Pd4YSb2(001) surface in P42/mnm, No. 136 (6.5 Å thick layer) was studied in DFT (PBEsol), where its surface formation energy equals 1.31 J m-2. The (010) surface of KNO2 in P21/c (9.5 Å film) was studied in DFT-LDA (remark: doubtful: it includes the strain energy of another functional's geometry), where its surface formation energy equals 0.27 J m-2. Within MS0, Zn5PdPt4(110) surface in P4/mmm, No. 123 (8.0 Å thick layer) (remark: doubtful: it includes the strain energy of another functional's geometry) is found to have a surface formation energy of 1.84 J m-2. Within MACE-MPA-0 (machine-learned potential), the (110) surface of Sc2NiIn in P4/mmm (6.7 Å film) is found to have a surface formation energy of 1.03 J m-2. Within HSE06 hybrid DFT, Rh4MoZr5(101) surface in P4/mmm, No. 123 (12.9 Å thick layer) (remark: doubtful: it includes the strain energy of another functional's geometry) is found to have a surface formation energy of 2.31 J m-2. Within r²SCAN+SOC, CuAgBa2(11-20) surface in R3m, No. 160 (9.2 Å thick layer) (remark: doubtful: it includes the strain energy of another functional's geometry) is found to have a surface formation energy of 0.51 J m-2. The (010) surface of Fe3B (triiron boride) in Pnma, No. 62 (9.8 Å thick layer) was studied in HSE06 hybrid DFT (remark: doubtful: it includes the strain energy of another functional's geometry), where its surface formation energy equals 2.42 J m-2. Within DFT (PBEsol), Al4Ru5Ti(110) surface in P4/mmm, No. 123 (4.2 Å thick layer) is found to have a surface formation energy of 2.66 J m-2. Within r²SCAN+SOC, InAuSr(100) surface in Pnma, No. 62 (7.7 Å thick layer) (remark: doubtful: it includes the strain energy of another functional's geometry) is found to have a surface formation energy of 0.83 J m-2. CsHSe(11-20) surface in R3m, No. 160 (16.8 Å thick layer) was studied in DFT (PBEsol), where its surface formation energy equals 0.15 J m-2. Within DFT (PBEsol), InLa3Ge(110) surface in Fmmm, No. 69 (11.6 Å thick layer) is found to have a surface formation energy of 1.14 J m-2. Within SevenNet-0 (machine-learned potential), CoBa2N2(001) surface in I4/mmm, No. 139 (12.7 Å thick layer) is found to have a surface formation energy of 0.18 J m-2. Within DFT (PBEsol), AlWNbTi(110) surface in F-43m, No. 216 (4.5 Å thick layer) is found to have a surface formation energy of 2.33 J m-2. Within HSE06 hybrid DFT, the (100) surface of Fe2Co2Al7 in C2/m (8.9 Å film) (remark: doubtful: it includes the strain energy of another functional's geometry) is found to have a surface formation energy of 1.91 J m-2. Within r2SCAN meta-GGA, ZnAuMg6(100) surface in I4/mmm, No. 139 (11.4 Å thick layer) is found to have a surface formation energy of 0.81 J m-2. Within WC, InAg2Mg8(010) surface in Imm2, No. 44 (7.1 Å thick layer) (remark: doubtful: it includes the strain energy of another functional's geometry) is found to have a surface formation energy of 0.80 J m-2. Within r²SCAN+SOC, ZnPd4Sc2Y(11-20) surface in R-3m, No. 166 (11.4 Å thick layer) (remark: doubtful: it includes the strain energy of another functional's geometry) is found to have a surface formation energy of 1.25 J m-2. CoCeGe3(100) surface in I4mm, No. 107 (6.4 Å thick layer) was studied in optPBE-vdW (remark: doubtful: it includes the strain energy of another functional's geometry), where its surface formation energy equals 1.05 J m-2. Cr3V(001) surface in Cmcm, No. 63 (8.1 Å thick layer) was studied in WC (remark: doubtful: it includes the strain energy of another functional's geometry), where its surface formation energy equals 3.41 J m-2. The (110) surface of Ti5Pd3 in P4/mmm (6.1 Å film) was studied in SevenNet-0 (machine-learned potential), where its surface formation energy equals 1.58 J m-2. Within DFT-LDA, the (110) surface of V3Cr5 in P4/mmm (10.1 Å film) (remark: doubtful: it includes the strain energy of another functional's geometry) is found to have a surface formation energy of 3.46 J m-2. Within DFT (PBEsol), PbFCl-type BaFI(100) surface (6.9 Å thick layer) is found to have a surface formation energy of 0.39 J m-2. Within DFT (PBEsol), Ni2SrSi2(101) surface in I4/mmm, No. 139 (3.7 Å thick layer) is found to have a surface formation energy of 1.40 J m-2. Within HISS, Zn3Ag4(100) surface in I4/mmm, No. 139 (4.6 Å thick layer) (remark: doubtful: it includes the strain energy of another functional's geometry) is found to have a surface formation energy of 1.04 J m-2.